Simulation summary

When SrAgN (P4₂/mmc) is calculated with TPSS (remark: doubtful: it includes the strain energy of another functional's geometry), the E_form is -0.20 eV per atom.
When InTi₂N MAX phase (-2.25% axial strain along [112̄0] at fixed cross-section) is calculated with SevenNet-0 (machine-learned potential), the strain energy per atom is 4.412 meV atom⁻¹ and the uniaxial stress (+ tensile, − compressive) is -4.423 GPa.
When VMnAs₂Br₂ (Pm) (at 1.5 GPa) is calculated with PBEsol, the cell length a is 5.690 Å, the unit-cell parameter b is 3.395 Å, the c-axis lattice parameter is 6.036 Å, the mass per unit volume is 5.918 g/cc, the avg. NN distance rNN is 2.419 Å and the minimum distance from As to its nearest neighbors is 2.345 Å.
We ran rigid-ion Morse (force field) on MgZn5O6 (Cm) (+1.2% uniaxial strain along [001]) and found that its strain energy per atom is 0.577 meV atom⁻¹ and its uniaxial stress (+ tensile, − compressive) is 1.337 GPa.